Computed values

Within MACE-MPA-0 (machine-learned potential), AlGaN2 [Cm] is found to have a mixing energy relative to GaN and AlN in the P63mc structure of 2.177 meV per atom.